Calculations on bcc V(110) on tetragonal Ba2SnO4(001), lattice match 2 with r2SCAN+rVV10 yield a shortest interatomic distance across the interface of 1.84 Å and an interfacial dipole energy of 4.06 eV.
Calculations on fcc Ag(111) on tetragonal SrMoO4(101), lattice match 3 with r2SCAN+rVV10 yield a shortest interatomic distance across the interface of 2.44 Å and an interfacial dipole energy of 1.30 eV.